Calculated properties

Q: What does WC give for Mg3Zn5Ge4 (P-43m) (remark: doubtful: the cell and its end members may not have kept one structure)?
A: The mixing energy relative to Mg2Ge and Zn2Ge in the Fm-3m structure is -9.686 meV atom⁻¹.

Task: estimate the WC result for ordered Mg1.75Zn0.25Ge (P-43m) (remark: doubtful: the cell and its end members may not have kept one structure).
Answer: mixing energy relative to Mg2Ge and Zn2Ge in the Fm-3m structure 9.136 meV atom⁻¹